Simulation summary

Calculations on a MgAg3(0001) slab (P63/mmc, no. 194) (t_film = 4.7 Å) with r²SCAN (remark: doubtful) yield a work function Φ of 4.1 eV.
Calculations on the (001) surface of HT-TiPtGe (Pnma) (15.0 Å film) with GGA-PBEsol yield a work function Φ of 4.4 eV.
Calculations on an ordered In0.5Ga0.5Bi(110) slab (C2/m, no. 12) (t_film = 12.8 Å) with GGA-PBEsol yield a work function Φ of 4.1 eV.
With r²SCAN, we obtain for the (100) surface of MoIr2 (Pnma) (9.5 Å film) a work function Φ of 4.9 eV.